First-principles data

Within DD-PBE0 on HSE06 geometries, a defect pair of Ti substituting for Si and an O interstitial defect in 4H-SiC (space group P63mc) (4H polytype, charge +1, spin 1/2, on the quasi-cubic site of Si, about Cs symmetry, nucleus: Si with 4 C at 1.87 to 1.91 Å, 4.75 Å from the atom with the most spin) (remark: the isotropic part lacks core polarization) is found to have a ²⁹Si isotropic hyperfine coupling constant of -16.5 MHz and an A_dip(²⁹Si) (A∥ = A_iso + 2A_dip) of -3.44 MHz.